| formula | space group | theory | result |
|---|---|---|---|
| hexagonal PtNi6Fe | P-6m2 | r²SCAN | density of states at the Fermi level with spin-orbit coupling 1.21 per eV per atom; E_coh (SOC) 4.70 eV atom⁻¹ |
| trigonal SnBaTeO6 | P-31c | r²SCAN | r2SCAN band gap before spin-orbit correction 3.54 eV |
| orthorhombic WScB4 | Immm | r²SCAN | avg. Im ε_inter for λ from 800 to 2500 nm 24 |
| monoclinic ThNa3F7 | Cm | r²SCAN | formation enthalpy -3.62 eV atom⁻¹ |
| trigonal PuFeTlO6 | P-31c | r²SCAN | in-plane electron effective mass m*ab 4.6 m₀; c-axis electron effective mass 12 m₀ |
| monoclinic GaZnNaBr4 | P21/m | r²SCAN+rVV10 | volume 28.3 Å3/atom |
| trigonal NdCaCsBr6 | P-31c | r²SCAN+rVV10 | nearest-neighbour Ca–Br distance 2.89 Å; nearest-neighbour Nd–Br distance 2.90 Å; nearest-neighbour Cs–Br distance 3.56 Å |
| Pt9Sn2Ge | P4/mmm | r²SCAN | volume 15.9 Å3/atom |